BLYP predicts that monoclinic Al5 Ti2 Zr1 (#12) has a density of states within about 0.4 eV of the Fermi level of 0.520 states/eV per atom.
SG4 gives rhombohedral C4 N1 Ti5 (#166) a density of states within about 0.4 eV of the Fermi level of 0.226 states/eV per atom.
TM predicts that the neutral boron interstitial in rhombohedral Ge1 Sc2 Se1 (#166) (28 atoms per supercell) has a density of states within about 0.4 eV of the Fermi level of 0.279 states/eV per atom.
optB88-vdW predicts that copper at the nickel position (site 3 of 4) in trigonal Ni1 Ru1 (#156) (6.25% Cu substitution) has a density of states within about 0.4 eV of the Fermi level of 1.305 states/eV per atom.
DFT-r2SCAN predicts that a neutral missing sulfur atom (site 2 of 10) in triclinic S5 V3 (#1) (32 atoms per supercell) (remark: doubtful: the average over energy may be far from the value at the Fermi level itself, and can even change the other way) has a density of states within about 0.4 eV of the Fermi level of 0.367 states/eV per atom and a spin polarisation near the Fermi level of 43.59 %.
WC predicts that Zr2Zn3Ga3 (Pmmm) has a density of states within about 0.4 eV of the Fermi level of 0.260 states/eV per atom.
rMS-RPBEl predicts that palladium at the rhodium position (site 1 of 2) in hexagonal Al2 Rh1 (#189) (11.1% Pd substitution) has a density of states within about 0.4 eV of the Fermi level of 0.284 states/eV per atom.
DFT-r2SCAN gives a neutral La vacancy in LaYP2 (R-3m) (28-atom cell) a density of states within about 0.4 eV of the Fermi level of 0.423 states/eV per atom.
DFT-HSE06 gives orthorhombic Ir2 Mg1 Rh1 Y3 Zn2 (#38) a density of states within about 0.4 eV of the Fermi level of 0.413 states/eV per atom.
HSE06+D3(BJ) predicts that a neutral tellurium antisite on the niobium site in 2H-niobium(IV) telluride (#194) (24 atoms per supercell) has a density of states within about 0.4 eV of the Fermi level of 0.456 states/eV per atom.
AM05 predicts that the neutral nitrogen interstitial in trigonal Al8 Hf3 Sc1 (#156) (36 atoms per supercell) has a density of states within about 0.4 eV of the Fermi level of 0.392 states/eV per atom.
HISS gives VMnGa (I4mm) a density of states within about 0.4 eV of the Fermi level of 0.518 states/eV per atom.
DFT-r2SCAN gives Ca substituting for Rh in Ti2Rh (I4/mmm) (11.1% Ca) a density of states within about 0.4 eV of the Fermi level of 0.733 states/eV per atom.
DFT-PBEsol predicts that boron at the carbon position in hexagonal As1 C2 Ti3 (#194) (sublattice concentration 1/16) has a density of states within about 0.4 eV of the Fermi level of 0.429 states/eV per atom.
DFT-r2SCAN gives Ba2Au5As3 (C222) a density of states within about 0.4 eV of the Fermi level of 0.294 states/eV per atom.
DFT-HSE06 gives orthorhombic Ca3 In1 N1 Sb2 (#71) a density of states within about 0.4 eV of the Fermi level of 0.079 states/eV per atom.
DFT-r2SCAN gives a neutral indium antisite on the palladium site (site 2 of 5) in tetragonal In1 Pd14 Sb1 (#123) (32 atoms per supercell) a density of states within about 0.4 eV of the Fermi level of 0.851 states/eV per atom.
DFT (LDA) predicts that rhombohedral Cd5 Se8 Sn3 (#166) has a density of states within about 0.4 eV of the Fermi level of 0.162 states/eV per atom.
DFT-r2SCAN predicts that orthorhombic Ag4 Al1 Zn2 (#65) (remark: doubtful) has a density of states within about 0.4 eV of the Fermi level of 0.259 states/eV per atom.
DFT-PBEsol predicts that a neutral antimony antisite on the nickel site (12-fold site) in tetragonal Mn1 Ni5 Sb1 (#123) (28 atoms per supercell) has a density of states within about 0.4 eV of the Fermi level of 0.796 states/eV per atom, a spin polarisation near the Fermi level of 8.44 %, a net spin moment of the cell of 17.25 μB and a largest spin moment on one atom of 3.055 μB.
r²SCAN+SOC gives hexagonal Ge3 Nb2 Zr3 (#193) a density of states within about 0.4 eV of the Fermi level of 0.548 states/eV per atom.
HSEsol gives a neutral scandium antisite on the platinum site (11-fold site) in tetragonal P1 Pt5 Sc1 (#123) (28 atoms per supercell) a density of states within about 0.4 eV of the Fermi level of 0.230 states/eV per atom.
DFT-r2SCAN predicts that rhenium at the platinum position in hexagonal Pt2 Si3 (#194) (25% Re substitution) has a density of states within about 0.4 eV of the Fermi level of 0.363 states/eV per atom.
DFT-PBEsol gives a neutral missing lanthanum atom in tetragonal Ge3 La2 Pd4 Si1 (#115) (30 atoms per supercell) a density of states within about 0.4 eV of the Fermi level of 0.532 states/eV per atom.
r²SCAN+SOC predicts that L12 TiIr3 (Pm-3m) has a density of states within about 0.4 eV of the Fermi level of 0.683 states/eV per atom.
DFT-PBEsol predicts that a neutral indium antisite on the iron site in cubic Fe2 In1 Nb1 (#225) (32 atoms per supercell) (remark: doubtful) has a density of states within about 0.4 eV of the Fermi level of 0.589 states/eV per atom, a spin polarisation near the Fermi level of 9.15 %, a net spin moment of the cell of 1.299 μB and a largest spin moment on one atom of 1.155 μB.
SCAN predicts that tetragonal Mo1 Si4 Ti5 (#83) has a density of states within about 0.4 eV of the Fermi level of 0.530 states/eV per atom.
DFT-HSE06 gives tetragonal Ca1 Ga4 Ti2 (#139) a density of states within about 0.4 eV of the Fermi level of 0.559 states/eV per atom, a shear modulus (Hill average) of 52.43 GPa, a Young's modulus (Hill average) of 131.4 GPa, an elastic constant C11 of 148.1 GPa, an elastic constant C12 of 63.86 GPa and an elastic constant C13 of 64.64 GPa.
vdW-DF2 predicts that a neutral missing iridium atom (site 1 of 3) in trigonal Co1 Ir2 Sc3 (#164) (36 atoms per supercell) has a density of states within about 0.4 eV of the Fermi level of 0.451 states/eV per atom, a spin polarisation near the Fermi level of 3.23 %, a net spin moment of the cell of 0.421 μB and a largest spin moment on one atom of 0.130 μB.
DFT-PBEsol gives a neutral manganese antisite on the boron site (next to 2 B, 2 Co, 4 Fe and 2 Mn) in orthorhombic B4 Co1 Fe6 Mn1 (#35) (36 atoms per supercell) (remark: doubtful) a density of states within about 0.4 eV of the Fermi level of 0.982 states/eV per atom, a spin polarisation near the Fermi level of 2.96 %, a net spin moment of the cell of 30.3 μB and a largest spin moment on one atom of 1.785 μB.
r²SCAN-L gives cubic Al2 Rh1 Ru1 (#225) (remark: doubtful) a density of states within about 0.4 eV of the Fermi level of 0.385 states/eV per atom.
DFT-PBEsol gives ScPt6Al (P4/mmm) a density of states within about 0.4 eV of the Fermi level of 0.550 states/eV per atom.